Calculated properties

Cs2TiF2Br2Cl2 (Fmmm)
functional: r2SCAN
cell volume per atom: 30 Å³/atom

tetragonal CoNi4Pt5 (P4/mmm, #123), +5.4% shear strain between [110] and [001]
functional: MGGAC
net spin moment: 0.7 Bohr magnetons per atom